Simulation summary

Crystal; Case; Functional; Remark; Result
amorphous oxide with a metal composition of In:Ga:Zn = 1:4:1; O atom (bonded to 1 In, 1 Ga and 1 Zn at 1.85 to 2.04 Å), undefected host, quenched structure no. 6; r2SCAN with semicore states; "such values missed their lab check; a learned potential made the glass"; NQCC C_Q for ¹⁷O 4.62 MHz
amorphous oxide with a metal composition of In:Ga:Zn = 3:2:1; "O atom (bonded to 1 In, 1 Ga and 1 Zn; to 2 In, 1 Ga and 1 Zn without the defect; 3.71 Å from the defect) at interstitial H (charge -1; as a hydroxyl; nearest metals Ga at 2.4 Å, In at 2.7 Å, Ga at 2.8 Å, Ga at 3.0 Å and Ga at 3.0 Å)"; r²SCAN; "such values missed their lab check; a learned potential made the glass; metals trap two of the electrons, and in HSE06 such forms are almost never as stable as charge +1"; "NQCC C_Q for ¹⁷O 3.42 MHz; asymmetry parameter of the nuclear quadrupole interaction 0.79"
amorphous In-Zn oxide (In:Zn = 1:3); "O atom (bonded to 1 In and 3 Zn; 2.99 Å from the defect) at an O vacancy holding one H (charge -1; as H on metal; the missing O was bonded to 2 In and 2 Zn; nearest metals Zn at 2.1 Å, In at 2.2 Å, In at 2.3 Å, Zn at 2.8 Å and Zn at 3.0 Å)"; LAK on r2SCAN geometries; "such values missed their lab check; a learned potential made the glass; it may ionize in a larger cell; metals trap two of the electrons, and in HSE06 such forms are almost never as stable as charge +1"; NQCC C_Q for ¹⁷O -2.03 MHz
amorphous In-Zn oxide (In:Zn = 1:1); "O atom (bonded to 1 In and 2 Zn; 1.98 Å from the defect) at interstitial H (charge -1; as a hydroxyl; nearest metals Zn at 2.4 Å, Zn at 2.5 Å, Zn at 2.8 Å, Zn at 2.8 Å and Zn at 2.8 Å)"; LAK on r2SCAN geometries; "such values missed their lab check; a learned potential made the glass; it may ionize in a larger cell; metals trap two of the electrons, and in HSE06 such forms are almost never as stable as charge +1"; NQCC C_Q for ¹⁷O 3.98 MHz
non-crystalline In-Zn oxide of metal composition In:Zn = 1:2; "O atom (bonded to 2 In and 1 Zn; 2.97 Å from the defect) at an O vacancy (charge +2; the missing O was bonded to 1 In and 3 Zn; nearest metals Zn at 2.5 Å, In at 2.8 Å, Zn at 2.9 Å, Zn at 3.0 Å and Zn at 3.1 Å)"; r²SCAN; "such values missed their lab check; a learned potential made the glass"; "NQCC C_Q for ¹⁷O 3.84 MHz; asymmetry parameter of the nuclear quadrupole interaction 0.59"
non-crystalline In-Zn oxide of metal composition In:Zn = 5:1; "O atom (neighbours In at 2.06 Å (which has 5 O), In at 2.09 Å (4 O), In at 2.10 Å (5 O); 2.63 Å from the defect) at interstitial H (charge -1; as H on metal; nearest metals Zn at 1.8 Å, In at 2.0 Å, In at 3.3 Å, In at 3.3 Å and In at 3.4 Å)"; LAK on r2SCAN geometries; "such values missed their lab check; a learned potential made the glass; usually not the lowest form at this charge"; "NQCC C_Q for ¹⁷O 4.19 MHz; asymmetry parameter of the nuclear quadrupole interaction 0.15"
amorphous oxide with a metal composition of In:Ga:Zn = 1:2:1; "O atom (bonded to 3 Ga; 3.73 Å from the defect) at interstitial H (charge -1; as a hydroxyl; nearest metals Ga at 2.2 Å, Zn at 2.4 Å, Zn at 2.5 Å, Ga at 2.5 Å and Zn at 2.6 Å)"; LAK on r2SCAN geometries; "such values missed their lab check; a learned potential made the glass; metals trap two of the electrons, and in HSE06 such forms are almost never as stable as charge +1; includes a lasting rearrangement of the glass"; NQCC C_Q for ¹⁷O 5.22 MHz
amorphous In-Ga-Zn oxide (In:Ga:Zn = 2:3:1); O atom (bonded to 2 Ga and 2 Zn at 1.84 to 2.34 Å), defect-free, quenched sample 3; LAK on r2SCAN geometries; "such values missed their lab check; a learned potential made the glass"; NQCC C_Q for ¹⁷O -3.13 MHz